{"compound": "Bi2O2(C4O4)", "space_group": "C2/m", "method": "r2SCAN+rVV10", "b-axis hole effective mass [mₑ]": 0.46, "mh* (33° from c*) [mₑ]": 0.57, "m* of holes at 33° from the a-axis [mₑ]": 5.6}
{"compound": "Y6AlBi2", "space_group": "P-62m", "method": "r2SCAN+rVV10", "G [GPa]": 33.9, "Young's modulus E [GPa]": 85.5, "Poisson ratio": 0.26, "ρ [g/cm3]": 6.21, "B [GPa]": 59.5, "universal anisotropy index A^U": 0.12}
{"compound": "Ag2Mg2AsO6", "space_group": "No. 12", "method": "DFT-r2SCAN", "As-site Vzz [×10²¹ V/m²]": -8.18, "asymmetry parameter η of the As EFG tensor": 0.22, "magnitude of e²qQ/h at the As site [MHz]": 61.5, "highest-frequency As NQR line [MHz]": 31.0}
{"compound": "MoPd3", "space_group": "R-3m", "method": "DFT-r2SCAN", "formation energy per atom [eV atom⁻¹]": -0.03}
{"compound": "NH3", "space_group": "No. 198", "method": "r2SCAN+rVV10", "N 2p electron count per atom (filled states)": 4.4, "occupied N 2p band centre relative to the VBM [eV]": -3.43, "H 1s electron count per atom (filled states)": 0.5, "occupied H 1s band centre relative to the VBM [eV]": -5.35}
{"compound": "CsAgCl2", "space_group": "P4/nmm", "method": "r2SCAN+rVV10", "ΔE(VB1–VB2) [eV]": 0.00}
{"compound": "CaLa2Mg2", "space_group": "No. 63", "method": "DFT-r2SCAN", "V/N [Å3/atom]": 32.9}
{"compound": "Sc3Zn2Ga", "space_group": "No. 164", "method": "DFT-r2SCAN", "G [GPa]": 50.2, "Young's modulus E [GPa]": 125, "Poisson ratio": 0.25, "ρ [g/cm3]": 5.01, "B [GPa]": 83.7, "universal anisotropy index A^U": 1.7}
{"compound": "C12H12O7", "space_group": "P-1", "method": "r2SCAN+rVV10", "ΔE(VB1–VB2) [eV]": 0.07}
{"compound": "Pt2As", "space_group": "No. 194", "method": "DFT-r2SCAN", "elastic constant C11 [GPa]": 225, "elastic constant C12 [GPa]": 163, "elastic constant C13 [GPa]": 156, "elastic constant C33 [GPa]": 305, "elastic constant C44 [GPa]": 89.7}
{"compound": "Mg3RhPt2In3", "space_group": "No. 189", "method": "DFT-r2SCAN", "elastic constant C11 [GPa]": 158, "elastic constant C12 [GPa]": 104, "elastic constant C13 [GPa]": 90.1, "elastic constant C33 [GPa]": 71.5, "elastic constant C44 [GPa]": 47.0}
{"compound": "Dy2Cr2C3", "space_group": "No. 12", "method": "DFT-r2SCAN", "G [GPa]": 77.6, "Young's modulus E [GPa]": 200, "Poisson ratio": 0.29, "ρ [g/cm3]": 8.24, "B [GPa]": 157, "universal anisotropy index A^U": 0.65}